{"compound": "RuIr", "space_group": "C2/m", "method": "GGA-PBEsol", "minimum interatomic distance [Å]": 2.668}
{"compound": "monoclinic AlNbO4", "space_group": "C2/m", "method": "GGA-PBEsol", "minimum interatomic distance [Å]": 1.795}
{"compound": "ordered Ta₀.₅Nb₀.₅", "space_group": "P2₁/m", "method": "GGA-PBEsol", "minimum interatomic distance [Å]": 2.813}
{"compound": "Ag₂Ni₃Sn₂", "space_group": "C2/m", "method": "GGA-PBEsol", "minimum interatomic distance [Å]": 2.515}
{"compound": "TaW", "space_group": "C2/m", "method": "GGA-PBEsol", "minimum interatomic distance [Å]": 2.737}
{"compound": "zirconium disulfide", "space_group": "P2₁/c", "method": "GGA-PBEsol", "minimum interatomic distance [Å]": 2.476}
{"compound": "TaW₂Ge₂Si₄", "space_group": "Cm", "method": "GGA-PBEsol", "minimum interatomic distance [Å]": 2.618}
{"compound": "niobium diarsenide", "space_group": "C2/m", "method": "GGA-PBE", "minimum interatomic distance [Å]": 2.481}
{"compound": "TiVSi4", "space_group": "P21/m", "method": "GGA-PBE", "minimum interatomic distance [Å]": 2.407}
{"compound": "Re2SiGe", "space_group": "P21", "method": "GGA-PBEsol", "minimum interatomic distance [Å]": 2.403}
{"compound": "Pb₃Sn₂S₅", "space_group": "C2/m", "method": "r2SCAN meta-GGA", "minimum interatomic distance [Å]": 2.877}
{"compound": "monoclinic indium germanate", "method": "GGA-PBEsol", "minimum interatomic distance [Å]": 1.752}
{"compound": "ordered Zr₀.₂₅Ti₀.₇₅N", "space_group": "C2/m", "method": "GGA-PBEsol", "minimum interatomic distance [Å]": 2.060}
{"compound": "CoNiSi₄", "space_group": "C2/m", "method": "GGA-PBE", "minimum interatomic distance [Å]": 2.298}
{"compound": "SnSi₃CGe₃", "space_group": "Cm", "method": "GGA-PBEsol", "minimum interatomic distance [Å]": 1.899}
{"compound": "BaSrCuO₃", "space_group": "C2/m", "method": "GGA-PBE", "minimum interatomic distance [Å]": 1.934}
{"compound": "Na₂LaLuS₄", "space_group": "C2/m", "method": "GGA-PBE", "minimum interatomic distance [Å]": 2.725}
{"compound": "Co₃Ni₂", "space_group": "C2/m", "method": "GGA-PBEsol", "minimum interatomic distance [Å]": 2.424}
{"compound": "NiFe", "space_group": "C2/m", "method": "GGA-PBE", "minimum interatomic distance [Å]": 2.461}
{"compound": "ordered Hf₀.₅Ti₀.₅O₂", "space_group": "C2", "method": "GGA-PBEsol", "minimum interatomic distance [Å]": 1.892}
{"compound": "TiMo₂", "space_group": "P2₁/m", "method": "GGA-PBEsol", "minimum interatomic distance [Å]": 2.653}
{"compound": "Sc₅InN₆", "space_group": "C2/m", "method": "GGA-PBEsol", "minimum interatomic distance [Å]": 2.190}
{"compound": "ZnGeN2", "space_group": "P21/c", "method": "GGA-PBEsol", "minimum interatomic distance [Å]": 1.863}
{"compound": "ordered PbSe₀.₆Te₀.₄", "space_group": "C2/m", "method": "GGA-PBEsol", "minimum interatomic distance [Å]": 3.033}